Computed values

When CsLi2TeCl (I4mm, No. 107) is calculated with PBEsol, the second-order elastic constant C13 is 8.06 GPa, the second-order elastic constant C33 is 19.22 GPa, the second-order elastic constant C44 is 2.91 GPa, the Poisson's ratio νH in the Hill approximation is 0.289, the longitudinal sound velocity vl (polycrystalline) is 2.515 km/s and the polycrystalline shear wave velocity is 1.369 km/s. We ran rVV10 on Mn5SbTe2 (I4/mmm, No. 139) and found that its second-order elastic constant C13 is 28.07 GPa, its second-order elastic constant C33 is 59.09 GPa, its second-order elastic constant C44 is 21.31 GPa, its largest local magnetic moment (spin contribution) is 2.283 μ_B and its Poisson's ratio νH in the Hill approximation is 0.255. When ScZrGa (I4mm) is calculated with r2SCAN, the second-order elastic constant C13 is 81.79 GPa, the second-order elastic constant C33 is 110.3 GPa, the second-order elastic constant C44 is 88.68 GPa, the Poisson's ratio νH in the Hill approximation is 0.296, the longitudinal sound velocity vl (polycrystalline) is 5.169 km/s and the polycrystalline shear wave velocity is 2.783 km/s. When BaLi2Te2 (I4/mmm, No. 139) is calculated with PBEsol, the second-order elastic constant C13 is 19.50 GPa, the second-order elastic constant C33 is 57.84 GPa, the second-order elastic constant C44 is 15.46 GPa, the Poisson's ratio νH in the Hill approximation is 0.262, the longitudinal sound velocity vl (polycrystalline) is 3.410 km/s and the polycrystalline shear wave velocity is 1.936 km/s. When TiCu2Sb (P4/mmm) is calculated with PBEsol, the second-order elastic constant C13 is 89.90 GPa, the second-order elastic constant C33 is 196.7 GPa, the second-order elastic constant C44 is 67.82 GPa, the direction-averaged Drude plasma frequency is 4.298 eV, the ab-plane unscreened plasma frequency is 4.614 eV and the Drude plasma frequency for light polarized along c is 3.582 eV. We ran rVV10 on Au2BrI (P42cm, No. 101) and found that its second-order elastic constant C13 is 17.72 GPa, its second-order elastic constant C33 is 28.26 GPa, its second-order elastic constant C44 is 8.53 GPa and its Poisson's ratio νH in the Hill approximation is 0.348. We ran r2SCAN on RbTlBa2Cl6 (R3, No. 146) and found that its second-order elastic constant C13 is 14.18 GPa, its second-order elastic constant C33 is 16.00 GPa, its second-order elastic constant C44 is 5.91 GPa, its Poisson's ratio νH in the Hill approximation is 0.373, its longitudinal sound velocity vl (polycrystalline) is 2.658 km/s and its polycrystalline shear wave velocity is 1.196 km/s. When LaBi4AgS8 (R3m, No. 160) is calculated with PBEsol, the second-order elastic constant C13 is 38.12 GPa, the second-order elastic constant C33 is 56.74 GPa, the second-order elastic constant C44 is 6.94 GPa, the Poisson's ratio νH in the Hill approximation is 0.406, the longitudinal sound velocity vl (polycrystalline) is 3.312 km/s and the polycrystalline shear wave velocity is 1.314 km/s. We ran PBEsol+D3 on LaFI2 (P63/mmc, No. 194) and found that its second-order elastic constant C13 is 11.55 GPa, its second-order elastic constant C33 is 34.36 GPa, its second-order elastic constant C44 is 11.21 GPa and its Poisson's ratio νH in the Hill approximation is 0.265. When LiAgAl2Te4 (I-4, No. 82) is calculated with PBEsol, the second-order elastic constant C13 is 32.80 GPa, the second-order elastic constant C33 is 50.39 GPa, the second-order elastic constant C44 is 20.31 GPa, the Poisson's ratio νH in the Hill approximation is 0.329, the longitudinal sound velocity vl (polycrystalline) is 3.499 km/s and the polycrystalline shear wave velocity is 1.768 km/s. When NbWAl (I4mm, No. 107) is calculated with PBEsol, the second-order elastic constant C13 is 131.8 GPa, the second-order elastic constant C33 is 305.1 GPa, the second-order elastic constant C44 is 94.41 GPa, the direction-averaged Drude plasma frequency is 3.759 eV, the ab-plane unscreened plasma frequency is 3.576 eV and the Drude plasma frequency for light polarized along c is 4.100 eV. When Nb3FeRh2 (P4/mmm, No. 123) is calculated with PBEsol, the second-order elastic constant C13 is 188.9 GPa, the second-order elastic constant C33 is 375.3 GPa, the second-order elastic constant C44 is 83.36 GPa, the largest local magnetic moment (spin contribution) is 0.392 μ_B, the Poisson's ratio νH in the Hill approximation is 0.364 and the longitudinal sound velocity vl (polycrystalline) is 5.687 km/s. When Ga3Al4Sb7 (I-4m2, No. 119) is calculated with PBEsol, the second-order elastic constant C13 is 38.97 GPa, the second-order elastic constant C33 is 80.60 GPa, the second-order elastic constant C44 is 37.82 GPa, the Poisson's ratio νH in the Hill approximation is 0.262, the hardness (Vickers, empirical estimate) is 4.528 GPa and the longitudinal sound velocity vl (polycrystalline) is 4.400 km/s. When Na2BaSrP2 (P-4m2) is calculated with N12, the second-order elastic constant C13 is 16.59 GPa, the second-order elastic constant C33 is 63.23 GPa, the second-order elastic constant C44 is 9.42 GPa, the Poisson's ratio νH in the Hill approximation is 0.307, the longitudinal sound velocity vl (polycrystalline) is 4.068 km/s and the polycrystalline shear wave velocity is 2.147 km/s. When YRuZn2 (I4/mmm, No. 139) is calculated with PBEsol, the second-order elastic constant C13 is 98.58 GPa, the second-order elastic constant C33 is 149.5 GPa, the second-order elastic constant C44 is 56.75 GPa, the direction-averaged Drude plasma frequency is 4.874 eV, the ab-plane unscreened plasma frequency is 5.173 eV and the Drude plasma frequency for light polarized along c is 4.213 eV. When PtNi2Co3 (P4/mmm, No. 123) is calculated with PBEsol, the second-order elastic constant C13 is 185.4 GPa, the second-order elastic constant C33 is 304.1 GPa, the second-order elastic constant C44 is 160.4 GPa, the largest local magnetic moment (spin contribution) is 1.748 μ_B, the Poisson's ratio νH in the Hill approximation is 0.285 and the longitudinal sound velocity vl (polycrystalline) is 5.782 km/s.